r2SCAN+U run on Mn7O12 (space group P-1) finished: site magnetic moment (max.) = 4.10 Bohr magnetons, saturation magnetisation μ_0M_s = 1.41 T, energy of the lowest non-ferromagnetic order relative to the ferromagnetic state = 1 meV per magnetic atom
r2SCAN+U run on Mn3ZrF6 (space group R-3m) finished: site magnetic moment (max.) = 4.83 Bohr magnetons, saturation magnetisation μ_0M_s = 0.00 T, energy of the lowest non-ferromagnetic order relative to the ferromagnetic state = -139 meV per magnetic atom
r2SCAN+U run on MnCrO4 (manganese(II) chromate) (space group P1) (remark: the magnetic order is undecided) finished: site magnetic moment (max.) = 2.77 Bohr magnetons, saturation magnetisation μ_0M_s = 1.01 T, energy of the lowest non-ferromagnetic order relative to the ferromagnetic state = 1 meV per magnetic atom; vs experiment: Mn0.5Cr0.5O2 (alloy, orthorhombically distorted rutile, CaCl2 type, Pnnm): saturation moment per atom 0.107 μB
PBEsol run on LiMn2P2 (space group I4/mmm) finished: site magnetic moment (max.) = 1.44 Bohr magnetons, saturation magnetisation μ_0M_s = 0.54 T, spin polarization ratio at the Fermi energy (absolute value) = 10 %, energy of the lowest non-ferromagnetic order relative to the ferromagnetic state = 13 meV per magnetic atom
r²SCAN run on Fe5Th (space group P6/mmm) finished: site magnetic moment (max.) = 2.69 Bohr magnetons, saturation magnetisation μ_0M_s = 1.47 T, spin polarization ratio at the Fermi energy (absolute value) = 59 %, energy of the lowest non-ferromagnetic order relative to the ferromagnetic state = 132 meV per magnetic atom
r2SCAN+D4 run on Pt3V2 (space group Cmmm) finished: site magnetic moment (max.) = 1.48 Bohr magnetons, saturation magnetisation μ_0M_s = 0.29 T, spin polarization ratio at the Fermi energy (absolute value) = 27 %
r²SCAN run on Ga3MnLa (space group P4/nmm) finished: site magnetic moment (max.) = 3.90 Bohr magnetons, saturation magnetisation μ_0M_s = 0.00 T, spin polarization ratio at the Fermi energy (absolute value) = 0.0 %, energy of the lowest non-ferromagnetic order relative to the ferromagnetic state = -99 meV per magnetic atom
r²SCAN run on Cr4ZnCdS8 (space group F-43m) finished: site magnetic moment (max.) = 2.78 Bohr magnetons, saturation magnetisation μ_0M_s = 0.54 T, energy of the lowest non-ferromagnetic order relative to the ferromagnetic state = 1 meV per magnetic atom